Computed values

MgZnZrTiN4 (P2/m, monoclinic) | DFT (r2SCAN) (remark: doubtful) | harmonic average of the effective mass of holes over crystal directions: 0.758 m_0
RbBiSe2 (R-3m, rhombohedral) | TASK (remark: doubtful) | harmonic average of the effective mass of holes over crystal directions: 0.886 m_0
Be2Zn2STe3 (Pmm2) | DFT-PBEsol | harmonic average of the effective mass of holes over crystal directions: 0.283 m_0 | G_VRH: 32.74 GPa | Hill Young's modulus E_H: 83.30 GPa | ν (Hill average): 0.272 | longitudinal acoustic velocity (polycrystalline average): 4.499 km s⁻¹
Al2SSe2 (Cm, monoclinic) | DFT (LDA) | harmonic average of the effective mass of holes over crystal directions: 0.833 m_0
Mg4Sn3GeSb8 (P1, triclinic) | DFT (r2SCAN) | harmonic average of the effective mass of holes over crystal directions: 0.181 m_0
TiSi3C4 (P-4m2, tetragonal) | GLLB-SC | harmonic average of the effective mass of holes over crystal directions: 0.806 m_0
Na4LiInO4 (C2, monoclinic) | DFT (r2SCAN) (remark: doubtful) | harmonic average of the effective mass of holes over crystal directions: 1.822 m_0
Na2CdSnSe2S2 (C2, monoclinic) | DFT-PBEsol | harmonic average of the effective mass of holes over crystal directions: 0.552 m_0 | G_VRH: 6.76 GPa | Hill Young's modulus E_H: 18.52 GPa | highest phonon frequency at q = 0 for the cell used in the calculation: 333.9 cm^-1 | alloy formation enthalpy from the I-4 parent compounds Na2CdSnS4 and Na2CdSnSe4: 1.861 meV per atom | ν (Hill average): 0.369
BeCdZn2Te4 (P-4m2, tetragonal) | DFT (r2SCAN) | harmonic average of the effective mass of holes over crystal directions: 0.265 m_0
AgAlSiTe4 (I-4) | DFT-PBEsol | harmonic average of the effective mass of holes over crystal directions: 0.251 m_0 | G_VRH: 19.27 GPa | Hill Young's modulus E_H: 48.60 GPa | C11: 49.41 GPa | C12: 23.27 GPa | C13: 27.23 GPa
AgMgZnGaS4 (I-4) | hybrid DFT (HSE06) | harmonic average of the effective mass of holes over crystal directions: 0.748 m_0 | alloy formation enthalpy from the I-42m parent compounds AgZn2GaS4 and AgMg2GaS4: -0.021 meV per atom
CsRb2GaF6 (P-1, triclinic) | WC (remark: doubtful) | harmonic average of the effective mass of holes over crystal directions: 4.325 m_0